Calculated properties

With SG4, we obtain for Sr4Al5Ga (Amm2, No. 38) (remark: doubtful: the cell and its end members may not have kept one structure) an energy of mixing ΔE_mix (reference states: Sr2Ga3 and Sr2Al3, both in space group Cmcm) of 7.160 meV/atom.